optB88-vdW//rev-vdW-DF2 gives Ni(PF₃)₄ on the Ni/Si-terminated NiSi(010) surface (b < a < c setting) (remark: the same calculation in rev-vdW-DF2 missed its lab check on binding energies; the surface itself rearranges) a ΔG_ads (harmonic approximation, 200 °C, 10 Pa) of 0.74 eV, a ΔG_ads (harmonic approximation, 300 °C, 10 Pa) of 1.00 eV and a ΔG_ads (harmonic approximation, 400 °C, 10 Pa) of 1.26 eV.
HISS gives an O vacancy near the interface of SiO₂ on strain-relaxed Si₀.₂₅Ge₀.₇₅(001) (within amorphous SiO₂ at 3.1 Å from interface 1, bonded neighbors of site: 2 Si, EF − EV(Si₀.₂₅Ge₀.₇₅) = 0, vs. molecular O₂) (remark: one site in one model; not checked against measurements) an E_form(q = 0) of 6.08 eV.
transition-state theory on rev-vdW-DF2//r2SCAN+rVV10 gives the etch step (*N)SiF3 + HF(g) + H2O(g) → *NH + H2O(g) + SiF4(g) (HF breaking the last Si-N back bond, with H2O as the proton's relay; once the site has reacted with 2 HF) on amorphous Si₃N₄ surface terminated with 4.3 NH₂ and 4.3 NH per nm² (Si site, reactant r(Si-F) = 1.58, 1.58, 1.58 Å and r(Si-N) = 1.67 Å, rupture of the 1.67 Å bond, A_cell = 1.16 nm²) (remark: r2SCAN+rVV10 missed its lab check on barriers; a proton is already shared or passed in the adsorbed state; its edge-sharing tetrahedra may be unusually reactive; one patch of a glass that a learned potential made; one site of one small amorphous model; the surface is metastable, as it has a lower form) a common logarithm of the rate coefficient in s⁻¹ for crossing the barrier from the adsorbed state at 25 °C of -11.5, a common logarithm of the rate coefficient in s⁻¹ for crossing the barrier from the adsorbed state at 250 °C of -1.6 and a common logarithm of the rate coefficient in s⁻¹ for crossing the barrier from the adsorbed state at 600 °C of 3.6.
r2SCAN-D4//ωB97X-D3(BJ) gives the electron-induced breakup of a free MgH(NiPr₂) molecule into structurally rearranged Mg(NiPr₂)⁺, a neutral hydrogen atom and 2 outgoing electrons (remark: not checked against measurements) a 0 K thermochemical limit for the reaction of 9.38 eV.
DFT-r2SCAN predicts that an O atom (bonded to 2 In and 2 Zn; 2.97 Å from the defect) at interstitial H (charge -1; as H on metal; nearest metals In at 1.8 Å, In at 1.9 Å, Zn at 2.9 Å, In at 3.0 Å and In at 3.2 Å) in amorphous indium zinc oxide with an atomic In:Zn ratio of 2:1 (remark: not checked against measurements; a learned potential made the glass; usually not the lowest form at this charge; without the cell's charged background, about 0.2 eV higher per unit of positive charge; with the core hole its sign may differ) has an initial-state oxygen 1s core-electron binding energy minus its mean value in the film without defects of 0.24 eV and an O 1s BE shift (initial state only, same atom, defective minus pristine) of -0.40 eV.
DFT-PBEsol gives antipolar orthorhombic (Pbca) Hf0.5Zr0.5O2 with Ce on 12.5% of the cation sites (clamped to the polar phase's (001) plane at 0% biaxial strain, in its own lowest orientation, one quasi-random Hf14Zr14Ce4O64 cell) (remark: not checked against measurements) a shortest axis of the pseudocubic unit cell of 5.071 Å, a middle pseudocubic lattice parameter of 5.087 Å and a max(apc, bpc, cpc) of 5.277 Å.
DFT-r2SCAN predicts that an O atom (neighbours In at 2.18 Å (which has 5 O), In at 2.23 Å (4 O), In at 2.23 Å (5 O), In at 2.25 Å (6 O); 2.77 Å from the defect) at an O vacancy holding one H (charge 0; as H on metal; the missing O was bonded to 2 In and 1 Zn; nearest metals In at 1.9 Å, In at 2.1 Å, Zn at 2.1 Å, Ga at 3.3 Å and Zn at 3.4 Å) in amorphous InGaZnO4 (cooled at 3 K/ps) (remark: not checked against measurements; a learned potential made the glass; it may ionize in a larger cell; this form is never the stable one in HSE06) has an isotropic ¹⁷O hyperfine constant a_iso of -140 MHz, a ¹⁷O hyperfine principal value (smallest in magnitude) of -126 MHz, a principal ¹⁷O hyperfine coupling constant of intermediate magnitude of -127 MHz and a ¹⁷O hyperfine coupling Azz (largest-magnitude principal value) of -166 MHz.
RPBE gives AlSb in F-43m, #216 a lattice constant a of 6.276 Å. In the lab, it shows a = 6.136 Å (sphalerite, 298 K).
DFT-r2SCAN predicts that Ga_Hf near the a-HfO₂/a-InGaZn₄O₇ interface (1.0 Å into the amorphous HfO2 from interface 1, at a site bonded to 7 O, Fermi level at the VBM of amorphous InGaZn4O7, against α-Ga and hcp Hf) (remark: one site in one model; includes a wider rearrangement of the stack; not converged with the cell's size; not checked against measurements) has an E_form(q = +1) of 6.59 eV.
DFT-HSE06 predicts that the aluminum–nitrogen complex (Al_In–N_O) in c-In₂O₃ (charge 0, spin 1/2, on the In site with 6 O at a mean 2.18 Å, about C1 symmetry, nucleus: In with 1 N at 2.16 Å and 5 O at 2.16 to 2.24 Å, 2.16 Å from the atom with the most spin) (remark: the isotropic part lacks core polarization) has a smallest-magnitude principal value of the ¹¹⁵In hyperfine tensor of -199 MHz, a principal ¹¹⁵In hyperfine coupling constant of intermediate magnitude of -201 MHz and a largest-magnitude principal component of the indium-115 hyperfine interaction of -205 MHz.
r2SCAN on HSE06 geometries predicts that Si on Hf's site next to Si on Hf's site in HfO2 in Pca21 (charge -1, spin 1/2, about C1 symmetry, nucleus: O with 2 Si at 1.69 to 1.81 Å and 1 Hf at 2.53 Å, 1.69 Å from the atom with the most spin) (remark: this charge is never the stable one; the electron may be partly the host's own) has an atomic spin population (Voronoi partitioning) of 0.052 electrons.
HSE06 on r2SCAN geometries predicts that wurtzite-structure CdS (P6₃mc) with an I concentration of 1.2×10²¹ cm⁻³, i.e. 6.25% of the S replaced (non-SOC calculation, ordered array of charge-neutral dopants, undoped r2SCAN+rVV10 cell parameters) (remark: this method missed its lab check) has an increase in the optical gap ΔEg,opt (undoped host, rigid bands, equal electron density) of 1.634 eV, an optical mass m_opt of the unperturbed host bands filled to the same electron concentration of 0.481 m₀ and an unscreened free-carrier plasma energy from rigid filling of the undoped host's conduction bands to the same electron concentration of 1.89 eV.